compound; case; functional; remark; result
(101)-oriented α-cristobalite SiO2 with 4.9 single surface silanol groups per square nanometer; "etch step (*NH)2(*O)SiF + HF(g) + HF(g) → (*NH)2SiF2 + *OH + HF(g) (HF breaking the Si-O back bond, with a second HF as the proton's relay; NH in place of two of the site's O neighbours), 1.63 nm² surface cell"; HSE06-D3(BJ)//r2SCAN+rVV10; "not checked against measurements; a better way to the gas may need less"; desorption energy of the gas-phase product 0.49 eV
unpassivated IrO2(110) surface; "etch step *Ir + *OH + HF(g) → *Ir-F + H2O(g) (HF turning OH into H2O; once the site has reacted with 1 HF), 1.20 nm² surface cell"; rev-vdW-DF2//r2SCAN+rVV10; "not checked against measurements; a better way to the gas may need less; a structure isn't fully relaxed; its electronic state is in doubt; other bonds change too"; E_des of the gaseous product 2.30 eV
hydroxylated bixbyite Y2O3(111), with 3.1 bridging OH per nm²; "reaction O-H* + O-Y(MeCp)2* → (O)2Y(MeCp)* + MeCpH (later ligand exchange; following O-H* + Y(MeCp)3 → O-Y(MeCp)2* + MeCpH; the grafted Y is bonded to one O and one OH of the surface), 1.94 nm² supercell"; rev-vdW-DF2//r2SCAN+rVV10; not checked against measurements; gaseous product desorption energy -0.04 eV
AlN(0001) surface with three quarters of its outermost Al atoms capped by OH and the remainder by H2O; etch step *Al + *OH + HCl(g) → *Al-Cl + H2O(g) (HCl turning OH into H2O), 1.00 nm² surface cell; rev-vdW-DF2//r2SCAN+rVV10; "not checked against measurements; includes a rearrangement after desorption; other bonds change too; the polar slab has an unscreened field; the surface is metastable, as it has a lower form"; desorption energy of the gas-phase product 0.18 eV
Si(110) with one F on each top Si atom; "etch step (*Si)SiF3 + Cl(g) → *Si• + SiClF3(g) (Cl• breaking the last Si-Si back bond; once the site has reacted with 2 F2), 1.25 nm² surface cell"; r2SCAN+rVV10; not checked against measurements; E_des of the gaseous product 0.38 eV
Si0.5Ge0.5(100) fully covered by OH–Si–Ge–H dimers, with the adsorbates on alternating sides of the row; etch step (*Ge)2(*GeH)Si(OH) + HF(g) + H2O(g) → (*Ge)(*GeH)SiF(OH) + *GeH + H2O(g) (HF breaking the Si-Ge back bond, with H2O as the proton's relay), 1.22 nm² slab cell, reaction at the Si with starting bonds of 1.66 Å to O and 2.39, 2.39 and 2.46 Å to Ge, of which the 2.39 Å one is cleaved; HSE06-D3(BJ)//r2SCAN+rVV10; "not checked against measurements; a better way to the gas may need less; one random arrangement of the alloy"; desorption energy of the gas-phase product 0.56 eV
hydroxylated anatase TiO2(001) with 4.7 terminal OH/nm²; etch step *Ti + *OH + HI(g) → *Ti-I + H2O(g) (HI turning OH into H2O), 1.28 nm² surface cell; RPBE//r2SCAN+rVV10; "not checked against measurements; a better way to the gas may need less"; E_des of the gaseous product 1.22 eV